First-principles data

## Ba1 Cu1 Sc1 Te3 in P21/m, (001) slab, 9.2 Å thick layer
HSE results
surface energy per unit area: 0.29 J m-2